formula; symmetry; system; functional; remark; strain energy E_s at biaxial strain ε = 6% [meV atom⁻¹]; strain energy E_s at biaxial strain ε = 8% [meV atom⁻¹]; strain energy E_s at biaxial strain ε = 10% [meV atom⁻¹]; strain energy E_s at biaxial strain ε = 11.3% [meV atom⁻¹]; strain energy E_s at biaxial strain ε = 12% [meV atom⁻¹]; strain energy E_s at biaxial strain ε = 12.5% [meV atom⁻¹]
Ru; Fm-3m; in biaxial tension in (100), equal strains in the plane, free along its normal; r2SCAN; "run without spin, though a magnetic state lies lower at the highest stress; past the first instability in r2SCAN"; 136.3; 232.6; 344.0; 419.2; 461.8; 490.9